DFT results

1. monoclinic hafnia (P21/c), substitutional rhenium on the hafnium site: r2SCAN with HSE06 band edges E_ZPL (hole capture, initial charge 0) 2.93 eV, relaxation energy E_rel (hole capture, initial charge 0) 1.30 eV, average phonon energy ⟨ħω⟩ for hole trapping at a defect of charge 0 50 meV, lower limit of the Huang-Rhys parameter for hole capture at q = 0 25.8, classical barrier ΔEb for non-radiative hole capture in the 0 charge state 0.51 eV, spectral width of the emission at T = 300 K (h⁺ capture, initial q = 0) 0.70 eV
2. gas-phase dissociative ionization e⁻ + C6H5Br → Ph⁺ + Br + 2 e⁻, parent molecule: bromobenzene: B2GP-PLYP-D3(BJ)//ωB97X-D3(BJ) (remark: this method's mean absolute error is over its lab check's limit) thermochemical threshold at 0 K 11.66 eV
3. isolated neutral Mg–Sc atom pair, b = 0 trajectory on the lowest electronic state found, as a function of relative translational energy: scalar-relativistic ωB97M-V (remark: not checked against measurements) closest-approach distance at 1000 eV 0.4189 Å, closest-approach distance at 3000 eV 0.2596 Å
4. gas-phase dissociative ionization e⁻ + Zr(SMe)4 → Zr(SMe)3 + SMe⁺ + 2 e⁻: ωB97M-V//ωB97X-D3(BJ) (remark: not checked against measurements) thermochemical threshold at 0 K 12.83 eV